Computed values

| Compound | Space group | Method | Result |
|---|---|---|---|
| TiGeTe$_4$ | Cmc2$_1$, orthorhombic | GW (G₀W₀@r2SCAN) | calculated electronic band gap 0.53 eV |
| Ca$_7$Sb$_3$O$_2$ | I4/mmm, tetragonal | r2SCAN meta-GGA | mean atomic volume 24.2 A^3/atom |
| Pd$_7$SbTe$_2$ | I4/mmm, tetragonal | r2SCAN meta-GGA | bulk elastic modulus 125 GPa |
| Ti$_4$FeCo | P4/mmm, tetragonal | r2SCAN meta-GGA | mean atomic volume 14.4 A^3/atom |
| PrBi | P4/mmm, tetragonal | r2SCAN+rVV10 | mean atomic volume 30.9 A^3/atom |
| CuMnRuO$_6$ | C2/c, monoclinic | r2SCAN+U | maximum spin moment within an atomic sphere 2.50 μ_B; total energy of the lowest non-AM ordering minus that of the lowest AM ordering -26 meV per magnetic atom |
| TiTcRhSn | F-43m | r2SCAN meta-GGA | reflectivity (450 nm) 58 %; reflectivity (550 nm) 59 %; reflectivity (633 nm) 56 %; reflectivity (650 nm) 56 % |
| PdSe2S2 | P-1 | r2SCAN meta-GGA | volume-normalized absorption cross section of a small nanosphere in water (400–700 nm) 27 μm²/μm³; volume-normalized absorption cross section of a small nanosphere in water (700–1350 nm) 7.8 μm²/μm³ |